Simulation summary

We ran r²SCAN-D4//ωB97X-D3(BJ) on the gas-phase dissociative electron attachment e⁻ + LaH(NMe2)2 → La(NMe2)2 + H⁻ (remark: not checked against measurements) and found that its 0 K thermochemical threshold energy is 2.13 eV.